At the PBEsol level, nickel oxide in P42/mmc, tetragonal (+2% [100] uniaxial strain) shows a lowest optical phonon at the zone centre (negative if imaginary) of 212.3 cm⁻¹.